Simulation summary

tetragonal Pt₄NiPd₃Ge₄ [I4̄2m]
functional: r²SCAN
remark: doubtful: the cell and its end members may not have kept one structure
mixing energy relative to PtNiGe and PtPdGe in the P4/nmm structure: 10.30 meV/atom